Computed values

α-cristobalite SiO2(101) with 4.9 single silanols per nm², reaction In-O-H* + ZrCl4 → In-O-ZrCl3* + HCl (next cycle's ligand exchange; following O-H* + InMe3 → O-InMe2* + CH4 and then O-InMe2* + H2O → O-InMe(OH)* + CH4 and then O-InMe(OH)* + H2O → O-In(OH)2* + CH4; the grafted In is bonded to one O and one OH of the surface), 1.63 nm² cell / HSE06-D3(BJ)//r²SCAN+rVV10 (remark: not checked against measurements; the starting surface has a lower form) / reactant adsorption energy (negative if bound): -2.07 eV / energy of reaction ΔEr (reactants and products both separated): -0.59 eV / ΔE from infinitely separated reactants to infinitely separated products for the best of the sites tested: -0.80 eV / reaction energy from isolated reactants to adsorbed products (before desorption): -0.90 eV / desorption energy of the gas-phase product: 0.30 eV